Sr3Cd8Ge4 (I4/mmm) by DFT (r2SCAN) => states at the Fermi level per eV per atom of its element (Sr 4d) 0.25, states at the Fermi level per eV per atom of its element (Cd 4d) 0.008, states at the Fermi level per eV per atom of its element (Ge 4s) 0.020, states at the Fermi level per eV per atom of its element (Ge 4p) 0.32
Hf6NbIn5 (Cmmm) by DFT (r2SCAN) => states at the Fermi level per eV per atom of its element (Hf 5d) 0.74, states at the Fermi level per eV per atom of its element (Nb 4d) 0.68, states at the Fermi level per eV per atom of its element (In 5s) 0.016, states at the Fermi level per eV per atom of its element (In 5p) 0.22